DFT results

## MFM capacitor at V = 0 (film: Pca21 Hf0.5Zr0.5O2 (001), both electrodes: Mo (110)), 8 cation planes thick, ordered alloy, bcc Mo strained to fit the film, abrupt single-domain model, polarization counted from cubic fluorite, with W in place of all the outermost cations and 1 O added for each outermost cation at its top interface
PBEsol on r2SCAN+rVV10 geometries results
remark: not checked against measurements; such voltages were far off in lab checks, mostly with the wrong sign
V_bi at D = 0 (top electron barrier minus bottom): 0.51 V

## reaction CuI* + H* → Cu* + HI* on Al-terminated θ-CuAl2(001) precovered with 19.2 H per nm², surface cell area 1.46 nm²
harmonic transition-state theory on optB88-vdW//rev-vdW-DF2 results
remark: the same calculation in rev-vdW-DF2 missed its lab check on clean surfaces' barriers; the layer rearranges into a higher form than its reference, and a lower one may exist; the path's real top is probably higher; only an estimate, as no saddle converged
log10(k_f/s⁻¹) at 200 °C, per site at unit coverages: -6.5
log10(k_f/s⁻¹) at 300 °C, per site at unit coverages: -3.2
log10(k_f/s⁻¹) at 400 °C, per site at unit coverages: -0.9